Computed values

compound  space group  system  theory  remark  result  experiment
ordered TiGa0.5Al0.5  Pmm2, No. 25  -  PET-OMat-S (machine-learned potential)  -  volume per atom 16 Å3/atom  -
famatinite Ga0.75Al0.25As  -  +1% uniaxial strain along [100]  MACE-MPA-0 (machine-learned potential)  -  total energy per atom referenced to zero strain 0.400 meV/atom; σ (uniaxial, tension positive) 0.540 GPa  -
cinnabar HgTe  P3121  -  HSE06 hybrid DFT  -  calculated VBM–CBM gap 0.7 eV  HgTe (phase not stated): band gap 0.0 eV (zero-gap material)
zinc-blende CdTe  F-43m  -2.4% biaxial strain in the (001) plane  GGA-PBE  -  lowest Γ-point phonon frequency excluding acoustic modes (imaginary reported as negative) 133.7 cm^-1  -
ZrWSb2O2  Cm  -  GGA-PBE  -  electronic density of states near the Fermi level (within about 0.4 eV) 0.489 states/eV per atom  -
CuPt-ordered InSb0.5As0.5  -  +2.4% biaxial strain in the (0001) plane, other dimensions held  GGA-PBEsol  -  nearest-neighbor distance averaged over all atoms 2.723 Å; minimum first-shell distance around Sb 2.819 Å; longest Sb bond length in the first coordination shell 2.852 Å  -
Al2NP  P3m1  +2% biaxial strain in the (0001) plane  GGA-PBEsol  -  lattice parameter a 3.529 Å; cell parameter along the c axis 5.706 Å; theoretical density 2.670 g/cm^3; nearest-neighbor distance averaged over all atoms 2.037 Å; minimum first-shell distance around P 2.264 Å; longest P bond length in the first coordination shell 2.365 Å  -
Pd3PtGe2V2  Pm, No. 6  -  RPBE  -  density of states at the Fermi level 0.806 states/eV per atom; spin polarization around the Fermi energy 58.41 %; largest local magnetic moment (spin contribution) 1.353 μB  -
Mg3STe2  P3m1, No. 156  -  PET-OMAD-S+D3(BJ) (machine-learned potential)  -  volume per atom 28 Å3/atom  -
ordered Cd0.75Zn0.25Se0.5Te0.5  Cm, No. 8  -3% uniaxial strain along [001], other dimensions held  Stillinger-Weber (force field)  -  total energy per atom referenced to zero strain 7.507 meV/atom; σ (uniaxial, tension positive) -2.760 GPa  -
2H-CuInO2  P63/mmc  +3% uniaxial strain along [0001], other dimensions held  AM05  doubtful  σ (uniaxial, tension positive) 9.331 GPa  -
Si3GeO8  C2  -  DFT-LDA  -  electron effective mass m* 0.59 m0  -